DFT results

Calculations on neutral H_i in Mg7In2 (space group P-31m, #162) (27-atom supercell) with r2SCAN yield a density of states within about 0.4 eV of the Fermi energy of 0.366 states/eV per atom. Calculations on FeCo4Ni(11-20) (space group P3m1, #156) (4.9 Å thick layer) with PET-OMat-S (machine-learned potential) yield a surface energy of 2.48 J/m^2.